Computed values

| Formula | Case | Method | Remark | Result |
|---|---|---|---|---|
| F⁻-induced Si–O bond scission in the SiO2 model cluster Si(OH)3-OSi(OH)3 in water | 6 additional explicit H₂O, etchant at 1 mol L⁻¹, associative reaction path | r2SCAN-D4/SMD//B3LYP-D4 | this method missed its lab check | ΔG‡ at 25 °C (maximum rise in G from the reactants or any prior minimum) 59.5 kJ/mol; log10(k_Eyring/s⁻¹) per bond at 25 °C with 1 mol/L etchant 2.4 |
| combined attack of HF and H3O⁺ on a Zr(OH)2F-OZr(OH)3 cluster representing ZrO2 with Zr–O bond rupture in aqueous medium | with 3 extra explicit solvent waters and 1 molar etchant (already assembled), an alternative to the lowest-lying pathway found, new ligand first attaches to the metal center | ωB97M-V/SMD//B3LYP-D4 | this method missed its lab check; the metal has fewer neighbors than in many solids, so may react far more easily than its film; the metal may hold too few waters; ωB97M-V's barriers on metals are below measured ones; forms with a further bridge, which can be much lower, were left out | ΔG‡ at 25 °C (maximum rise in G from the reactants or any prior minimum) 60.5 kJ/mol |
| aqueous cleavage of the Si-O bond of Si(C2H5)(OH)2-OSiH3 (a cluster model of a low-k film or a silane's monolayer) by OH⁻ | 3 additional explicit H₂O, etchant at 1 mol L⁻¹, associative reaction path | r2SCAN-D4/SMD//B3LYP-D4 | this method missed its lab check | ΔG‡ at 25 °C (maximum rise in G from the reactants or any prior minimum) 67.6 kJ/mol; log10(k_Eyring/s⁻¹) per bond at 25 °C with 1 mol/L etchant 1.0 |
| aqueous cleavage of the B-O bond of B(OH)2-OSi(OH)3 (a cluster model of borosilicate glass) by HO2⁻ (keeping its O-O bond) | 3 additional explicit H₂O, etchant at 1 mol L⁻¹, associative reaction path | r2SCAN-D4/SMD//B3LYP-D4 | this method missed its lab check | ΔG‡ at 25 °C (maximum rise in G from the reactants or any prior minimum) 46.7 kJ/mol; log10(k_Eyring/s⁻¹) per bond at 25 °C with 1 mol/L etchant 4.6 |
| aqueous-phase reaction of HF with the cyclic silicon nitride cluster Si(NH2)2NH(SiH2NH)2 that breaks the Si–N bond of Si(NH2)2-NH | 3 additional explicit H₂O, etchant at 1 mol L⁻¹, associative reaction path | LC-ωPBE-D3(BJ)/SMD//B3LYP-D4 | this method missed its lab check; probably overstates the barrier, as another protonated group would leave first; ωB97M-V's Si-N barriers are far below those from measured etch rates | ΔG‡ at 25 °C (maximum rise in G from the reactants or any prior minimum) 40.4 kJ/mol; log10(k_Eyring/s⁻¹) per bond at 25 °C with 1 mol/L etchant 5.7 |
| aqueous Ge(OH)3-H + H2O reaction (Ge-H cleavage) | direct mechanism in pure water, no adduct, 3 extra explicit H2O, alternative to the lowest-energy path found | ωB97M-V/C-PCM//B3LYP-D4 | this method missed its lab check; ωB97M-V's barriers for Ge and SiGe are far above those from measured etch rates | ΔG‡ at 25 °C (maximum rise in G from the reactants or any prior minimum) 147.0 kJ/mol |
| the aqueous cleavage of the Si-O bond of Si(CH3)2(OH)-OH (a cluster model of a low-k organosilicate) by HF2⁻ | 3 further explicit waters, etchant at 1 mol/L, an alternative to the lowest path found, associative path | LC-ωPBE-D3(BJ)/SMD//B3LYP-D4 | this method missed its lab check | ΔG‡ at 25 °C (maximum rise in G from the reactants or any prior minimum) 70.6 kJ/mol |
| HF-induced splitting of the Si–N bond in a water-solvated silicon nitride cluster (Si(NH2)3-NHSiF3) | 3 additional explicit H₂O, etchant at 1 mol L⁻¹, associative reaction path | LC-ωPBE-D3(BJ)/SMD//B3LYP-D4 | this method missed its lab check; probably overstates the barrier, as another protonated group would leave first; ωB97M-V's Si-N barriers are far below those from measured etch rates | ΔG‡ at 25 °C (maximum rise in G from the reactants or any prior minimum) 88.2 kJ/mol; log10(k_Eyring/s⁻¹) per bond at 25 °C with 1 mol/L etchant -2.7 |
| the aqueous cleavage of the Si-Cl bond of Si(OSiH3)3-Cl (a cluster model of SiO2 with leftover Cl) by HF | 3 further explicit waters, etchant at 1 mol/L, an alternative to the lowest path found, associative path | PBE0-D3(BJ)/SMD//B3LYP-D4 | this method missed its lab check | ΔG‡ at 25 °C (maximum rise in G from the reactants or any prior minimum) 59.2 kJ/mol |
| aqueous cleavage of the Si-O bond of Si(OH)-O at a corner of the prism Si6O9, on the edge between its two triangles, whose other corners bear H (a cluster model of SiO2) by HF | explicit solvation by 3 further H2O, 1 mol dm⁻³ etchant, associative mechanism as an alternative to the lowest route found | PBE0-D3(BJ)/SMD//B3LYP-D4 | this method missed its lab check | ΔG‡ at 25 °C (maximum rise in G from the reactants or any prior minimum) 63.8 kJ/mol |
| H2SO4-induced splitting of the Si–N bond in a water-solvated silicon nitride cluster (Si(NH2)2F-NHSiH3) | 3 additional explicit water molecules, 1 M preassociated etchant, alternative associative pathway, not the lowest path found | ωB97M-V/C-PCM//B3LYP-D4 | this method missed its lab check; ωB97M-V's Si-N barriers are far below those from measured etch rates | ΔG‡ at 25 °C (maximum rise in G from the reactants or any prior minimum) 38.9 kJ/mol |
| the aqueous cleavage of the Si-Si bond of SiH(GeH3)(SiH3)-SiH3 (a cluster model of SiGe) by OH⁻ | 3 further explicit waters, etchant at 1 mol/L, associative path | ωB97M-V/C-PCM//B3LYP-D4 | this method missed its lab check | ΔG‡ at 25 °C (maximum rise in G from the reactants or any prior minimum) 51.0 kJ/mol; log10(k_Eyring/s⁻¹) per bond at 25 °C with 1 mol/L etchant 3.9 |